HSE06 on r²SCAN geometries predicts that an extra Ag atom in organosilicate glass (SiCOH) with one methyl group to three Si (mean over cells' lowest sites) (remark: not checked against measurements; the glass is a bond-switching model) has a transition level above valence band (+2/+1) of 0.04 eV, a transition level above valence band (+1/0) of 4.39 eV and a transition level above valence band (0/-1) of 5.64 eV.
PBEsol gives N/H anion-site codoped P21/c monoclinic HfO2 at 1.56% and 1.56% of anion sites respectively (stress-free, Hf32O62NH cell) (remark: not checked against measurements) a mean optical permittivity of 5.01.
HISS predicts that the Be–Mg complex (Be(Ga)–Mg(Ga)) in GaN (gallium nitride) (net spin 1 μB at charge -1 and 0 μB at charge -2) (remark: the pair isn't bound at some charges; such values missed their lab check) has an emission width at 0 K (electron capture at charge -1) of 0.52 eV and an emission width at 0 K (hole capture at charge -2) of 0.42 eV.
RPBE//rev-vdW-DF2 predicts that the surface reaction Rh(acac)(CO)2* -> Rh(acac)(CO)* + CO* on the (111) surface of Rh precovered with 5.1 C2H5 per nm² (1.57 nm² cell, acac: acetylacetonate) has an energy of the transition state relative to the gas-phase reactant of 1.76 eV and an energy of the transition state less that on the clean surface, both relative to the gas of 2.20 eV.
r²SCAN+rVV10 gives the W/o-ZrO2/W stack in short circuit ((001)-oriented Pca2_1 film, (110)-oriented metal) (8 cation planes thick, bcc W strained to fit the film, abrupt single-domain model, polarization counted from cubic fluorite, with 1/2 O removed for each outermost cation at its top interface, polarized toward the top interface, at the interface that the polarization points toward) (remark: not checked against measurements; the film reconstructed here) an areal density of contacts from the film's O to the electrode's W of 3.8 per nm², a shortest length of contacts from the film's O to the electrode's W of 2.03 Å, a mean length of contacts from the film's O to the electrode's W of 2.08 Å, an areal density of contacts from the film's Zr to the electrode's W of 30.0 per nm², a shortest length of contacts from the film's Zr to the electrode's W of 2.74 Å and a mean length of contacts from the film's Zr to the electrode's W of 3.24 Å.
r2SCAN predicts that an In atom (neighbours O at 2.11, 2.12, 2.21 and 2.22 Å; H at 1.79 Å; nearest metal In at 3.24 Å; 1.79 Å from the defect) at an O vacancy holding two H (charge +2; as one H on metal and a hydroxyl; the missing O was bonded to 4 In; nearest metals In at 1.9 Å, In at 2.4 Å, In at 2.5 Å, In at 2.9 Å and Zn at 3.5 Å) in amorphous In-Zn oxide (In:Zn = 2:1) (remark: such values missed their lab check, which had only other elements; a learned potential made the glass) has a quadrupole coupling C_Q of ¹¹⁵In of 211 MHz and a field-gradient asymmetry η of 0.85.
PBEsol gives wurtzite Zn0.67Mg0.33O doped with Sc (8.33% of cation sites), charge-compensated by cation vacancies (4.17% of cation sites) (stress-free, one quasi-random Zn26Mg16Sc4O48 cell) (remark: not checked against measurements; functionals disagree widely) an electromechanical coupling kt² of 26.0 %.
r²SCAN with HSE06 band edges gives a Ga atom occupying a Ti lattice site (Ga(Ti)) in rhombohedral Pb2ZrTiO6 (PZT 50/50) (R3m) (remark: a charge may not be stable; a further charge may be stable; this method missed its lab check) a highest stable charge of 1 e.
r2SCAN gives an O atom (bonded to 3 In and 1 Zn; 2.82 Å from the defect) at an O vacancy with one H 4.1 Å away (charge +1; as H on metal; the missing O was bonded to 4 In; the metals nearest to the vacant site are In at 2.2 Å, In at 2.3 Å, In at 2.5 Å, In at 2.7 Å and Zn at 2.9 Å) in a-In-Zn-O (cation ratio In:Zn = 5:1) (remark: such values missed their lab check; a learned potential made the glass; the sign means little, as η is near 1) a quadrupole coupling C_Q of ¹⁷O of -1.93 MHz and a field-gradient asymmetry η of 0.90.
HSE06 gives interstitial carbon near the 4H-SiC(11-20)/SiO2 interface (2.5 Å into the amorphous SiO2 from interface 2, bonded to 2 O + 1 Si at charge +2, bonded to 2 O + 1 Si at charge -2) (remark: one site in one model; its rebonding leaves an atom further out short of a bond; this method missed its lab check) an isotropic Si-29 hyperfine coupling of the atom with the most spin (charge state -1) of -606.1 MHz.
r²SCAN+rVV10 gives a P atom occupying a S lattice site (P(S)) in triclinic ordered GeSe0.75S0.25 (P-1) (an ordered alloy) a Bader charge of the P atom (defect charge -1) of -0.81 e.
B2GP-PLYP-D3(BJ)//ωB97X-D3(BJ) predicts that the gas-phase ion-pair formation e⁻ + PtF(acac) → PtF⁻ + acac⁺ (rearranged) + e⁻ (acac: acetylacetonato) (remark: not checked against measurements) has a thermochemical threshold energy at 0 K of 9.87 eV.
r²SCAN on r²SCAN+rVV10 geometries predicts that an N atom (bonded to C and Ta, and to Ir of the surface) of intact adsorbed Ta(NtBu)(NEt2)3 on bare Ir(111) surface (coverage 0.63 per nm²) has a Bader charge of N (ground state) of -1.12 e, a Bader charge of N (with the core hole, counting its charge) of -1.11 e and an adsorbate's gain of Bader electrons with the core hole (which overstates the charge transfer) of 0.81.
HSE06 gives the Ge–S complex (Ge(Al)–S(N)) in AlN (aluminum nitride) (charge -1, spin 1/2, about Cs symmetry, nucleus: S with 3 Al at 2.18 to 2.20 Å and 1 Ge at 2.52 Å, part of the defect, 2.52 Å from the atom with the most spin) (remark: the sign means little, as η is near 1) a quadrupole coupling eQVzz/h of ³³S of 1.09 MHz and a field-gradient asymmetry η of 1.
r²SCAN molecular dynamics gives the recoil ejection of HfF4 from the surface of rearranged form of fluorinated monoclinic HfO2(-111), with F, then modified (O replaced by 2 F: 4.6 per nm²) (kick along the outward normal to the group HfF4 as a whole with ligands that it shared with its neighbours, which has 2 Hf-F and 2 F-Hf bonds to the surface and whose Hf lies 1.26 Å below the highest atom, 1.31 nm² cell at 0 K, one trajectory after a recoil of 4.253 eV) (remark: may be off, as the trajectory didn't conserve energy well) a magnetic moment within the HfF4's atomic spheres (at 467.03 fs) of 0.00 μB, a magnetic moment within the HfF4's atomic spheres (at 578.03 fs) of 0.00 μB and a magnetic moment within the HfF4's atomic spheres (at 695.02 fs) of 0.00 μB.
harmonic transition-state theory on optB88-vdW//rev-vdW-DF2 gives the elementary reaction Si2Cl6* → SiCl2SiCl3* + Cl* on Si-terminated MoSi2(112) (tetragonal phase) at a preadsorbed Si coverage of 16.9 nm⁻² (1.24 nm² cell) (remark: the same calculation in rev-vdW-DF2 missed its lab check on clean surfaces' barriers; the layer has a lower arrangement that the search missed; the surface itself rearranges; counts from the reactant's rearranged layer; DFT didn't follow the whole path; may be too fast, as any rise to the separated fragments isn't counted) a log10 of the reaction probability per collision from the gas (300 °C) of -0.5.
r2SCAN predicts that Ca-Si divacancy in CaSi2 (R-3m) (remark: not checked against measurements; uses lower magnetic states in which it wasn't relaxed; the path runs obliquely to this direction) has a migration volume (in the basal plane) of 2.4 Å³, a Vineyard attempt frequency (in the basal plane) of 3.2 THz and a magnitude of the saddle's imaginary frequency (in the basal plane) of 1.0 THz.
LAK on r²SCAN geometries gives an O atom (bonded to 1 In and 3 Zn; 3.43 Å from the defect) at an O vacancy holding one H (charge +1; as H on metal; the missing O was bonded to 2 In and 1 Zn; nearest metals Zn at 2.0 Å, In at 2.1 Å, In at 2.5 Å, Zn at 2.8 Å and Zn at 3.2 Å) in a-In-Zn-O (cation ratio In:Zn = 1:5) (remark: such values missed their lab check; a learned potential made the glass) a quadrupole coupling C_Q of ¹⁷O of -2.83 MHz.
HSE06+rVV10 on r²SCAN+rVV10 geometries predicts that one Sc atom on free-standing monolayer 1T-PtS2 with one S vacancy in the upper face (remark: not checked against measurements; at its deepest site the atom has taken the place of one Pt, which it pushed off; a lower state that displaces an atom of the sheet isn't counted) has a barrier to pass through the sheet from its deepest site of 1.92 eV.
r²SCAN-D4//ωB97X-D3(BJ) gives the gas-phase RuH2(PF3)4 + NH2 abstraction product complex before separation into RuH(PF3)4 and NH3 (doublet) (remark: not checked against measurements) an enthalpy at 298 K relative to the separated reactants of -142.7 kJ/mol.
ωB97M-V/SMD//B3LYP-D4 predicts that HCl-induced splitting of MoO2(OH)-OMoO2OH (MoO3 model cluster) at its Mo–O bond under aqueous conditions (3 further explicit waters, etchant at 1 mol/L, its parts already together, a path on which the metal first binds the new group) (remark: this method missed its lab check; the metal has fewer neighbors than in many solids, so may react far more easily than its film; the metal may hold too few waters; ωB97M-V's barriers on metals are below measured ones; forms with a further bridge, which can be much lower, were left out) has a gas-phase electronic part of the Gibbs energy barrier at 25 °C of 40.5 kJ/mol, a continuum solvation part of the Gibbs energy barrier at 25 °C of 5.3 kJ/mol, a zero-point part of the Gibbs energy barrier at 25 °C of -6.1 kJ/mol, a thermal enthalpy part of the Gibbs energy barrier at 25 °C of -1.6 kJ/mol and an entropic (-TΔS) part of the Gibbs energy barrier at 25 °C of 2.6 kJ/mol.
B3LYP-D4/C-PCM gives the intermediate in the aqueous oxidation of the Si-Si bond of SiF3-SiH3 (a cluster model of silicon) by H2O2 with HCl (3 further explicit waters, etchant at 1 mol/L, its parts already together, multistep oxidation; at this point: adduct) a Si-Si distance (bond to the leaving group) of 2.357 Å, a Si-O distance (new bond) of 1.820 Å and an angle between the new bond and the bond to the leaving group of 88 degrees.
RPBE//rev-vdW-DF2 predicts that the splitting of surface-bound CH3CH2I into surface-bound C2H5 and I on the molybdenum (110) surface already carrying 2.3 cyclopentadienyl ligands per square nanometer (1.75 nm² cell) (remark: any barrier to entering the layer is left out) has an energy of the transition state relative to the gas-phase reactant of 0.23 eV.
HSE06 gives Si on La's site in hexagonal La2O3 (P-3m1) (charge 0, spin 1/2, about Cs symmetry, nucleus: La with 7 O at 2.35 to 2.76 Å, 4.06 Å from the atom with the most spin, mean of 2 alike) (remark: hardly checked against measurements for such a metal; this charge is never the stable one; probably depends on the cell's size; the orbital term is left out, and may be large; the isotropic part lacks core polarization) an isotropic ¹³⁹La hyperfine coupling a of 12.9 MHz and an axial ¹³⁹La hyperfine coupling b (A∥ = a + 2b) of -0.23 MHz.